Computed values

r2SCAN run on Ni2Al3 in P-3m1, interstitial O, having pushed one Ni off its site finished: relaxation volume in a 180-site supercell = 2.3 Å^3, shortest defect–Al distance = 1.83 Å, net atomic charge of the O defect atom from Bader analysis = -1.85 e
rev-vdW-DF2 run on interstitial S in the subsurface of Sc-terminated ScSi(010), axes c < a < b, 1.7×10¹⁴ S atoms/cm², most stable site at most 2.15 Å deep (remark: run without spin, though it may be magnetic; metastable, as a structure with a displaced host atom lies over 1 eV lower) finished: frequency ν of the softest of the three localized S modes with the host held fixed = 300 1/cm, vibrational wavenumber of S in the frozen host (intermediate mode of three) = 339 1/cm, S vib. freq. (fixed host, max. of 3 modes) = 389 1/cm
r2SCAN run on amorphous In-Ga-Zn oxide (In:Ga:Zn = 3:1:1), Ga atom (bonded to 4 O; 3.54 Å from the defect) at an O vacancy (charge +2; the missing O was bonded to 3 In; nearest metals In at 2.2 Å, In at 2.5 Å, In at 3.1 Å, Ga at 3.5 Å and In at 3.5 Å) (remark: not checked against measurements; a learned potential made the glass; without the cell's charged background, about 0.2 eV higher per unit of positive charge; with the core hole its sign may differ) finished: Ga 1s binding energy shift without final-state effects, relative to the Ga average in the defect-free film = -0.03 eV, change in the atom's initial-state Ga 1s binding energy on introducing the defect = 0.06 eV
PBEsol on HSE06 geometries run on HfZrO₄ (HZO) in Pc, complex formed by tungsten replacing hafnium and lanthanum replacing zirconium, polar orthorhombic phase, Hf and Zr in alternate (001) planes, charge 0, spin 1/2, about C1 symmetry, nucleus: La with 8 O at 2.29 to 2.89 Å, part of the defect, 3.74 Å from the atom with the most spin (remark: hardly checked against measurements for such a metal; the isotropic part lacks core polarization) finished: ¹³⁹La Fermi contact hyperfine coupling = -0.14 MHz, anisotropic HF constant b of ¹³⁹La (defined by A∥ = a + 2b) = 0.57 MHz
DD-r²SCAN run on rutile germanium dioxide in P4₂/mnm, complex formed by nitrogen replacing oxygen and nitrogen replacing oxygen, most stable configuration of each charge state (remark: the supercell may bias an open shell's anisotropy; not checked against measurements) finished: formation energy shift per percent of tensile biaxial (001) strain, q = -1, at E_F = E_V = -108 meV/%, strain derivative of the defect formation energy for uniaxial stress along [100] (tensile strain positive), charge state -1, E_F at the VBM, minimum over defect orientations = -32 meV/%, maximum strain derivative of the defect formation energy over orientations, uniaxial tension along [100], charge state -1, Fermi level at the VBM = -25 meV/%
HSE06 ΔSCF on r²SCAN+rVV10 geometries run on AlN(101̄0) fully covered with Al-OH and N-H groups (one OH per top Al, one H per top N), F atom (in F6W; bonded to W, and to Al of the surface; one of 2 alike) of reacted WF6 (turned into F6OW (with O from the slab, on Al)), surface coverage 1.08 nm⁻² (remark: not checked against measurements; the surface is metastable, as it has a lower form; other products may be lower) finished: chemical shift ΔE_b of the fluorine 1s binding energy relative to fluorine bonded to tungsten in WF₆ vapour = -2.98 eV
ωB97M-V with measured sublimation enthalpies run on the reaction WOCl4(g) + CH3OH(g) → W(s) + CO(g) + 1/2 O2(g) + 4 HCl(g) (remark: this method missed its lab check) finished: heat of reaction at 298 K (ΔH) = 3.61 eV
PBEsol at r²SCAN's lattice run on HfO₂ (hafnium oxide) in Pca2₁, complex formed by scandium replacing hafnium and nitrogen replacing oxygen, q = 0, 3-coordinate O site, point group C1 finished: length of the defect's N-O bond = 1.503 Å
transition-state theory on r²SCAN+rVV10 with PBEsol's prefactor run on Mg_1 on Ru(101̄0) (remark: this method missed its lab check on barriers; the slab's magnetism may be an artefact) finished: hopping rate per path in the second easiest direction at 25 °C = 0.055 s⁻¹, hopping rate per path in the second easiest direction at 100 °C = 33 s⁻¹, hopping rate per path in the second easiest direction at 250 °C = 47000 s⁻¹, hopping rate per path in the second easiest direction at 400 °C = 2.7e+06 s⁻¹
ωB97M-V//ωB97X-D3(BJ) run on intermediate of the gas-phase ligand exchange Co(EtCp)2 + AlH3 → CoH(EtCp) + AlH2(EtCp), 2S+1 = 2, both reacting bonds (old and new) present (remark: not checked against measurements) finished: H − H(separated reactants) at 298 K = -60.3 kJ mol⁻¹
r2SCAN run on interstitial H near the a-La₂O₃/a-HfO₂ interface, host a-La₂O₃, depth from interface 1: 0.1 Å, bonded neighbors: 1 O at q = +1, 1 Hf and 2 La at q = -1, Fermi level: VBM of a-La₂O₃, reservoir: H₂ molecules (remark: one site in one model; the H stays a proton, with its electrons on the stack's own atoms; not checked against measurements) finished: formation energy, charge state 0 = 1.21 eV
ωB97M-V/SMD//B3LYP-D4 run on ethylenediamine-mediated hydrolysis of the organosilicate low-k model compound Si(OH)F₂–CH₃ at its Si–C bond in aqueous medium, explicit solvation by 3 further H2O, 1 mol dm⁻³ etchant, by an associative mechanism (remark: this method missed its lab check) finished: ΔG_RC relative to isolated reactants (T = 25 °C) = -1.4 kJ mol⁻¹, Gibbs free energy of the first transition state (Si-O bond formation and 2 H transfers) relative to the separated reactants at 25 °C = 36.1 kJ mol⁻¹, ΔG of the adduct intermediate with respect to the separate reactants at 25 °C = -3.5 kJ mol⁻¹, free energy of the second transition state (Si–C bond breaking and hydrogen transfer) relative to the isolated reactants at 25 °C = 139.9 kJ mol⁻¹, ΔG_PC relative to isolated reactants (T = 25 °C) = -84.9 kJ mol⁻¹
LAK on r²SCAN geometries run on amorphous In-Ga-Zn-O (In:Ga:Zn = 3:2:1), O atom (bonded to 1 In and 2 Ga; 2.75 Å from the defect) at an O vacancy holding one H (charge -1; as H on metal; the missing O was bonded to 2 In and 2 Ga; nearest metals Ga at 1.7 Å, Ga at 1.9 Å, In at 2.9 Å, In at 3.4 Å and In at 3.4 Å) (remark: such values missed their lab check; a learned potential made the glass; it may ionize in a larger cell; metals trap two of the electrons, and in HSE06 such forms are almost never as stable as charge +1; includes a lasting rearrangement of the glass) finished: C_Q(¹⁷O) = 4.05 MHz
LC-ωPBE-D3(BJ)/SMD//B3LYP-D4 run on HF-induced splitting of the Si–N bond in a water-solvated silicon nitride cluster (Si(OH)₃-NH₂), explicit solvation by 4 further H2O, 1 mol dm⁻³ etchant, by an associative mechanism (remark: this method missed its lab check; the change with temperature is unreliable; ωB97M-V's Si-N barriers are far below those from measured etch rates) finished: base-10 logarithm of the per-bond Eyring rate in s⁻¹ at 80 °C and an etchant concentration of 1 mol L⁻¹ = 9.2
r²SCAN+rVV10 on rev-vdW-DF2 geometries run on uncoated W₂N(001) in the tetragonal β-Mo₂N structure type, ordered monolayer of the thiol C12H26S (R-SH → RS* + ½ H2, R = dodecyl), Γ = 5.46 molecules nm⁻², 1/cell (remark: this kind of calculation missed its lab check; such changes were mostly too negative) finished: work function shift ΔΦ on coating = -0.77 eV
rev-vdW-DF2 run on SiH₂Cl₂ on Co/Si-terminated CoSi(100) with 4.3 preadsorbed PF₃ per nm², slab cell with a surface area of 1.17 nm² (remark: this method missed its lab check on clean surfaces) finished: E_ads (negative if bound) = -0.89 eV